Calculations on LiMnPO4 (space group Pnma) with r2SCAN yield a calculated least direct gap of 3.71 eV.
Calculations on Ra2SiS4 (space group P21/m, no. 11) with r2SCANh yield a calculated least direct gap of 4.36 eV, a calculated band gap with spin-orbit coupling of 4.35 eV, a density of 4.97 g/cm³ and an energy above competing phases of 5 meV/atom.
With r2SCAN0, we obtain for strontium hexafluorotitanate (space group Fm-3m, no. 225) a calculated least direct gap of 8.52 eV, a density of 2.67 g/cm³ and an energy above competing phases of -73 meV/atom.
With HSE06+D3, we obtain for Li2ZrI6 (space group R-3, no. 148) a calculated least direct gap of 2.54 eV, a density of 5.07 g/cm³ and an energy above competing phases of -25 meV/atom.
Calculations on ScCrF5 (space group C2/c, no. 15) with r2SCAN+U+rVV10 yield a calculated least direct gap of 2.80 eV.
As measured, Ag5SbS4 (Cmc21) has a band gap of 1.6 eV (stephanite). With HSE06, we obtain for Ag5SbS4 (space group Cmc21) a calculated least direct gap of 1.56 eV.
When Bi2Se3 (R-3m) is measured, the band gap is 0.3 eV (298 K). When Bi2Se3 (hexagonal, R-3m) is measured, the density is 7.5 g/cm³ (298 K). With HSE06+D3, we obtain for Bi2Se3 (space group Pnma) a calculated least direct gap of 1.55 eV, a density of 8.15 g/cm³ and an energy above competing phases of -60 meV/atom.
With HSE06, we obtain for CaThF6 (space group P21/m, no. 11) a calculated least direct gap of 9.29 eV.